Computed values

1. 4H-silicon carbide (P63mc, #186), chromium dopant on a silicon site, 4H polytype, charge +1, spin 1/2, on the hexagonal site of Si, about C1 symmetry, nucleus: C with 1 Cr at 1.89 Å and 3 Si at 1.91 Å, 1.89 Å from the atom with the most spin: HSE06 isotropic ¹³C hyperfine coupling constant -29.0 MHz, ¹³C anisotropic hyperfine parameter b (A∥ = a + 2b) 3.46 MHz, integrated spin magnetization in the atom's Voronoi volume -0.055 electrons, s-orbital spin population in the atom's PAW sphere -0.005 electrons, p-orbital spin population in the atom's PAW sphere -0.041 electrons
2. C (Fd-3m), B on C's site next to a vacancy of C, charge 0, spin 1/2, about Cs symmetry, nucleus: C with 4 C at 1.51 to 1.56 Å, 1.51 Å from the atom with the most spin, mean of 2 alike: PBEsol on HSE06 geometries (remark: may be spin-contaminated) isotropic ¹³C hyperfine coupling constant -10.0 MHz, ¹³C anisotropic hyperfine parameter b (A∥ = a + 2b) 1.02 MHz, integrated spin magnetization in the atom's Voronoi volume 0.002 electrons